Calculated properties

## NaTl2NpCl6 [C2/m]
r2SCAN+rVV10 results
minimum Na–Cl interatomic distance: 2.72 Å
minimum Np–Cl interatomic distance: 2.72 Å
minimum Tl–Cl interatomic distance: 3.20 Å

## orthorhombic LaPtCu$_{2}$Ga$_{2}$ [Cmmm]
r2SCAN meta-GGA results
minimum Cu–Ga interatomic distance: 2.49 Å
minimum Pt–Ga interatomic distance: 2.62 Å
minimum La–Ga interatomic distance: 3.16 Å

## orthorhombic (NH$_{4}$)$_{2}$VF$_{5}$ [Pnma]
r2SCAN+U+rVV10 results
minimum N–H interatomic distance: 1.02 Å
minimum H–F interatomic distance: 1.76 Å
minimum V–F interatomic distance: 1.91 Å

## trigonal Rb$_{3}$Li$_{2}$GaF$_{9}$ [P$\bar{3}$m1]
r2SCAN meta-GGA results
minimum Ga–F interatomic distance: 1.91 Å
minimum Li–F interatomic distance: 2.08 Å
minimum Rb–F interatomic distance: 2.85 Å

## rhombohedral SrMg$_{4}$AgZn$_{2}$ [R$\bar{3}$m]
r2SCAN meta-GGA results
minimum Mg–Ag interatomic distance: 2.65 Å
minimum Mg–Zn interatomic distance: 2.72 Å
minimum Sr–Mg interatomic distance: 3.50 Å

## triclinic C$_{6}$H$_{6}$CeNO$_{8}$S [P$\bar{1}$]
r2SCAN+rVV10 results
minimum Ce–O interatomic distance: 2.40 Å

## monoclinic BaPtAuBi$_{2}$ [P2$_{1}$/m]
r2SCAN+rVV10 results
minimum Pt–Bi interatomic distance: 2.72 Å
minimum Au–Bi interatomic distance: 2.90 Å
minimum Ba–Au interatomic distance: 3.43 Å

## tetragonal Ti$_{3}$ZnIn$_{2}$ [P4/mmm]
r2SCAN meta-GGA results
minimum Ti–Zn interatomic distance: 2.77 Å
In–In nearest-neighbor distance: 2.94 Å
Ti–Ti nearest-neighbor distance: 2.94 Å

## hexagonal YTa$_{3}$Se$_{6}$ [P6$_{3}$22]
r2SCAN meta-GGA results
minimum Ta–Se interatomic distance: 2.59 Å
minimum Y–Se interatomic distance: 2.82 Å

## hexagonal Cs$_{3}$Al$_{2}$F$_{9}$ [P6$_{3}$/mmc]
r2SCAN meta-GGA results
minimum Al–F interatomic distance: 1.74 Å
minimum Cs–F interatomic distance: 3.02 Å

## tetragonal VW$_{5}$Mo$_{4}$ [P4/mmm]
r2SCAN meta-GGA results
minimum V–W interatomic distance: 2.69 Å
minimum W–Mo interatomic distance: 2.72 Å

## monoclinic CoIr$_{2}$ [Cm]
r2SCAN meta-GGA results
minimum Co–Ir interatomic distance: 2.57 Å
Ir–Ir nearest-neighbor distance: 2.62 Å